Calculated properties

At the DFT-r2SCAN level, Y3PtAu2In3 (space group P-62m) shows an electrons per atom (filled shells, In 5s) of 1.2, a band centre from the Fermi level (filled shells, In 5s) of -5.96 eV, an electrons per atom (filled shells, In 5p) of 2.4 and a band centre from the Fermi level (filled shells, In 5p) of -2.67 eV.
According to DFT-r2SCAN, Nb2Ni3Ge (space group P63/mmc) has an electrons per atom (filled shells, Nb 4d) of 4.3, a band centre from the Fermi level (filled shells, Nb 4d) of -2.41 eV, an electrons per atom (filled shells, Ni 3d) of 8.8, a band centre from the Fermi level (filled shells, Ni 3d) of -2.40 eV, an electrons per atom (filled shells, Ge 4s) of 1.3 and a band centre from the Fermi level (filled shells, Ge 4s) of -10.00 eV.
According to r2SCAN+rVV10, C22H20Ag2F6N4O6S2 (space group P-1) has an electrons per atom (filled shells, N 2p) of 3.5, a band centre from the valence band top (filled shells, N 2p) of -4.47 eV, an electrons per atom (filled shells, H 1s) of 0.7, a band centre from the valence band top (filled shells, H 1s) of -5.60 eV, an electrons per atom (filled shells, S 3p) of 1.4 and a band centre from the valence band top (filled shells, S 3p) of -6.77 eV.
According to DFT-r2SCAN, PrAgPb (space group P63mc) has an electrons per atom (filled shells, Pr 5d) of 2.2, a band centre from the Fermi level (filled shells, Pr 5d) of -2.24 eV, an electrons per atom (filled shells, Ag 4d) of 9.8, a band centre from the Fermi level (filled shells, Ag 4d) of -5.25 eV, an electrons per atom (filled shells, Pb 6s) of 1.5 and a band centre from the Fermi level (filled shells, Pb 6s) of -9.15 eV.
At the DFT-r2SCAN level, ZnPtAsO6 (space group P-31c) shows an electrons per atom (filled shells, Zn 3d) of 9.9, a band centre from the Fermi level (filled shells, Zn 3d) of -4.70 eV, an electrons per atom (filled shells, Pt 5d) of 7.4, a band centre from the Fermi level (filled shells, Pt 5d) of -4.27 eV, an electrons per atom (filled shells, As 4s) of 0.7 and a band centre from the Fermi level (filled shells, As 4s) of -9.75 eV.
At the DFT-r2SCAN level, Sc2RuPt (space group Fm-3m) shows an electrons per atom (filled shells, Sc 3d) of 1.8, a band centre from the Fermi level (filled shells, Sc 3d) of -2.74 eV, an electrons per atom (filled shells, Ru 4d) of 7.6, a band centre from the Fermi level (filled shells, Ru 4d) of -2.16 eV, an electrons per atom (filled shells, Pt 5d) of 8.9 and a band centre from the Fermi level (filled shells, Pt 5d) of -4.26 eV.
According to DFT-r2SCAN, TaVSb4 (space group Cm) has an electrons per atom (filled shells, Sb 5p) of 3.4 and a band centre from the Fermi level (filled shells, Sb 5p) of -3.41 eV.
At the DFT-r2SCAN level, La8MgGa2 (space group Immm) shows an electrons per atom (filled shells, Ga 4p) of 2.0 and a band centre from the Fermi level (filled shells, Ga 4p) of -1.42 eV.
According to DFT-r2SCAN, Li3Y(BO3)2 (space group P21/c) has an electrons per atom (filled shells, Y 4d) of 1.1, a band centre from the valence band top (filled shells, Y 4d) of -2.80 eV, an electrons per atom (filled shells, B 2p) of 1.0, a band centre from the valence band top (filled shells, B 2p) of -4.05 eV, an electrons per atom (filled shells, O 2p) of 5.0 and a band centre from the valence band top (filled shells, O 2p) of -2.38 eV.
At the r2SCAN+U level, MnMoF6 (space group R-3) shows an electrons per atom (filled shells, Mn 3d) of 5.1, a band centre from the valence band top (filled shells, Mn 3d) of -1.48 eV, an electrons per atom (filled shells, Mo 4d) of 3.4, a band centre from the valence band top (filled shells, Mo 4d) of -3.74 eV, an electrons per atom (filled shells, F 2p) of 5.6 and a band centre from the valence band top (filled shells, F 2p) of -4.35 eV.
According to r2SCAN+rVV10, La6RhP2S3 (space group C2/m) has an electrons per atom (filled shells, La 5d) of 2.0, an electrons per atom (filled shells, La 4f) of 0.2, a band centre from the Fermi level (filled shells, La 4f) of -2.42 eV, an electrons per atom (filled shells, Rh 4d) of 8.4, a band centre from the Fermi level (filled shells, Rh 4d) of -2.46 eV and an electrons per atom (filled shells, P 3p) of 3.8.
According to DFT-r2SCAN, CuAg5Ga4 (space group C2/m) has an electrons per atom (filled shells, Ga 4p) of 2.4 and a band centre from the Fermi level (filled shells, Ga 4p) of -4.06 eV.
At the r2SCAN+U level, Ca2Fe3Sb(PO4)6 (space group R3) shows an electrons per atom (filled shells, Fe 3d) of 5.6, a band centre from the valence band top (filled shells, Fe 3d) of -5.81 eV, an electrons per atom (filled shells, Sb 5s) of 0.7, a band centre from the valence band top (filled shells, Sb 5s) of -10.55 eV, an electrons per atom (filled shells, Sb 5p) of 1.1 and a band centre from the valence band top (filled shells, Sb 5p) of -7.31 eV.
According to r2SCAN+rVV10, C18H12Br5Fe2N6S6 (space group R3) has an electrons per atom (filled shells, Fe 3d) of 6.3, a band centre from the valence band top (filled shells, Fe 3d) of -2.76 eV, an electrons per atom (filled shells, C 2p) of 2.7, a band centre from the valence band top (filled shells, C 2p) of -6.18 eV, an electrons per atom (filled shells, N 2p) of 3.5 and a band centre from the valence band top (filled shells, N 2p) of -5.95 eV.
At the DFT-r2SCAN level, ZnTeO3 (space group P21/c) shows an electrons per atom (filled shells, Zn 3d) of 9.9, a band centre from the valence band top (filled shells, Zn 3d) of -4.70 eV, an electrons per atom (filled shells, Te 5s) of 1.4, a band centre from the valence band top (filled shells, Te 5s) of -8.13 eV, an electrons per atom (filled shells, Te 5p) of 1.9 and a band centre from the valence band top (filled shells, Te 5p) of -4.31 eV.
According to DFT-r2SCAN, Ba2PtO4 (space group I41/acd) has an electrons per atom (filled shells, Ba 5p) of 5.9, a band centre from the valence band top (filled shells, Ba 5p) of -11.54 eV, an electrons per atom (filled shells, Pt 5d) of 7.7, a band centre from the valence band top (filled shells, Pt 5d) of -4.07 eV, an electrons per atom (filled shells, O 2p) of 5.2 and a band centre from the valence band top (filled shells, O 2p) of -2.93 eV.
At the r2SCAN+rVV10 level, C10H18N2O8Zn (space group P21/c) shows an electrons per atom (filled shells, C 2p) of 2.6, a band centre from the valence band top (filled shells, C 2p) of -6.12 eV, an electrons per atom (filled shells, O 2p) of 4.8 and a band centre from the valence band top (filled shells, O 2p) of -4.57 eV.
At the DFT-r2SCAN level, Nb3Ni5Sb5 (space group C2) shows an electrons per atom (filled shells, Sb 5p) of 3.6 and a band centre from the valence band top (filled shells, Sb 5p) of -3.23 eV.
According to DFT-r2SCAN, ZrTa2NbB4 (space group Pmm2) has an electrons per atom (filled shells, Zr 4d) of 3.0, a band centre from the Fermi level (filled shells, Zr 4d) of -2.41 eV, an electrons per atom (filled shells, Ta 5d) of 3.9, a band centre from the Fermi level (filled shells, Ta 5d) of -2.69 eV, an electrons per atom (filled shells, Nb 4d) of 4.1 and a band centre from the Fermi level (filled shells, Nb 4d) of -2.88 eV.
At the r2SCAN+rVV10 level, Cs3AuBrF (space group P21/m) shows an electrons per atom (filled shells, F 2p) of 5.8 and a band centre from the valence band top (filled shells, F 2p) of -1.54 eV.
According to DFT-r2SCAN, V15Al (space group Pm-3m) has an electrons per atom (filled shells, V 3d) of 4.0, a band centre from the Fermi level (filled shells, V 3d) of -1.42 eV, an electrons per atom (filled shells, Al 3p) of 2.7 and a band centre from the Fermi level (filled shells, Al 3p) of -2.74 eV.
At the r2SCAN+rVV10 level, Rb2TeSe4 (space group C2/m) shows an electrons per atom (filled shells, Se 4p) of 4.5 and a band centre from the valence band top (filled shells, Se 4p) of -2.52 eV.
At the DFT-r2SCAN level, Sc12Mg3Zr (space group P4/mmm) shows an electrons per atom (filled shells, Sc 3d) of 1.9, a band centre from the Fermi level (filled shells, Sc 3d) of -0.86 eV, an electrons per atom (filled shells, Zr 4d) of 3.4 and a band centre from the Fermi level (filled shells, Zr 4d) of -0.98 eV.
According to r2SCAN+rVV10, Pd(NO3)2 (space group P21/c) has an electrons per atom (filled shells, Pd 4d) of 8.6, a band centre from the valence band top (filled shells, Pd 4d) of -1.75 eV, an electrons per atom (filled shells, N 2p) of 1.8, a band centre from the valence band top (filled shells, N 2p) of -9.02 eV, an electrons per atom (filled shells, O 2p) of 4.4 and a band centre from the valence band top (filled shells, O 2p) of -4.67 eV.